Calculations on the (110) surface of HfZr3NbN5 (I4mm) (6.8 Å film) with r²SCAN+D3(BJ) (remark: doubtful: the cells may differ in a second way, such as a distortion that only some of them made, so their differences needn't come from the stated change) yield a density of states within about 0.2 eV of the Fermi level of 0.304 states/eV per atom.
Calculations on Pt3Ni7 (Pmm2, orthorhombic) with r2SCAN yield a density of states within about 0.2 eV of the Fermi level of 1.088 states/eV per atom, a spin polarisation near the Fermi level of -67.19 % and a largest spin moment on one atom of 0.894 μB.
Calculations on a La4Te3S(11-20) slab (R-3m, rhombohedral) (t_film = 6.5 Å) with HSE06 yield a density of states within about 0.2 eV of the Fermi level of 0.449 states/eV per atom.
With PBEsol, we obtain for Ca2CuO3 (Immm, orthorhombic) a density of states within about 0.2 eV of the Fermi level of 0.116 states/eV per atom.
With AM05, we obtain for MgZr5Zn4 (P4/mmm, tetragonal) a density of states within about 0.2 eV of the Fermi level of 0.425 states/eV per atom.
With PBEsol, we obtain for a RuCo4Ni2(100) slab (I4mm, tetragonal) (t_film = 5.0 Å) (remark: doubtful: the cells may differ in a second way, such as a distortion that only some of them made, so their differences needn't come from the stated change) a density of states within about 0.2 eV of the Fermi level of 1.388 states/eV per atom, a spin polarisation near the Fermi level of -52.71 % and a largest spin moment on one atom of 1.882 μB.
With HSE06, we obtain for a (110) surface slab of LaPtAs (≈7-Å-thick layer with the outermost La substituted by Eu, indices in the ordered crystal's lattice basis) a density of states within about 0.2 eV of the Fermi level of 0.310 states/eV per atom, a spin polarisation near the Fermi level of 9.08 % and a largest spin moment on one atom of 6.948 μB.
Calculations on a Zr2PtGe2(001) slab (C2/m, monoclinic) (t_film = 17.4 Å) with vdW-DF-cx yield a density of states within about 0.2 eV of the Fermi level of 0.641 states/eV per atom.
With PBEsol, we obtain for a Mg4ScZn5(110) slab (P4/mmm, tetragonal) (t_film = 4.6 Å) (remark: doubtful: the cells may differ in a second way, such as a distortion that only some of them made, so their differences needn't come from the stated change) a density of states within about 0.2 eV of the Fermi level of 0.446 states/eV per atom.
Calculations on a TaMo(110) slab (P4mm, tetragonal) (t_film = 4.5 Å) with PBEsol (remark: doubtful) yield a density of states within about 0.2 eV of the Fermi level of 1.239 states/eV per atom.
Calculations on the (110) surface of RhSn4 (Ccce) (5.5 Å film) with HSE06 yield a density of states within about 0.2 eV of the Fermi level of 0.345 states/eV per atom.
With r²SCAN+rVV10, we obtain for a La2NiCuGe2(11-20) slab (P-6m2, hexagonal) (t_film = 4.2 Å) a density of states within about 0.2 eV of the Fermi level of 0.947 states/eV per atom.
Calculations on a TaNbN2(11-20) slab (P-6m2, hexagonal) (t_film = 7.3 Å) with r2SCAN yield a density of states within about 0.2 eV of the Fermi level of 0.467 states/eV per atom.
Calculations on the (001) surface of Ag6Al (C2/m) (6.3 Å film) with PBEsol yield a density of states within about 0.2 eV of the Fermi level of 0.296 states/eV per atom.
Calculations on a ScPtGe(001) slab (Pnma, orthorhombic) (t_film = 14.8 Å) with PBEsol (remark: doubtful) yield a density of states within about 0.2 eV of the Fermi level of 0.492 states/eV per atom.
Calculations on a Zr4TiZn(010) slab (Cmmm, orthorhombic) (t_film = 12.9 Å) with r2SCAN yield a density of states within about 0.2 eV of the Fermi level of 1.536 states/eV per atom.
Calculations on a (100) film of CaCo2P2 (about 8 Å thick (on the ordered crystal's own axes), with Ba for the outermost Ca) with r2SCAN yield a density of states within about 0.2 eV of the Fermi level of 0.671 states/eV per atom.
Calculations on a SrCaAu2Zn2(11-20) slab (P-3m1, trigonal) (t_film = 11.3 Å) with HSE12s yield a density of states within about 0.2 eV of the Fermi level of 0.479 states/eV per atom.
Calculations on the (110) surface of Y2SiSe (I41/amd) (8.1 Å film) with PBEsol (remark: doubtful) yield a density of states within about 0.2 eV of the Fermi level of 0.412 states/eV per atom.
Calculations on a (010) surface slab of V3W3Cr2 (approximately 8 Å in thickness, {110}-oriented in the parent tetragonal frame, molybdenum in place of the outermost vanadium) with EV93 yield a density of states within about 0.2 eV of the Fermi level of 0.793 states/eV per atom.
With optB88-vdW, we obtain for a Zr5Ru(100) slab (C2/m, monoclinic) (t_film = 15.4 Å) a density of states within about 0.2 eV of the Fermi level of 1.233 states/eV per atom.
Calculations on GdGa2 (P6/mmm, hexagonal) with LDA yield a density of states within about 0.2 eV of the Fermi level of 0.519 states/eV per atom, a mean Fermi velocity of 4.701 10⁵ m/s, a spin polarisation near the Fermi level of -24.25 % and a largest spin moment on one atom of 6.966 μB.
With PBEsol, we obtain for a Pd3Zn2Al2(10-11) slab (R-3m, rhombohedral) (t_film = 10.8 Å) a density of states within about 0.2 eV of the Fermi level of 0.339 states/eV per atom.
With BEEF-vdW, we obtain for an Y2Sc3(110) slab (I4/mmm, tetragonal) (t_film = 9.5 Å) a density of states within about 0.2 eV of the Fermi level of 2.388 states/eV per atom.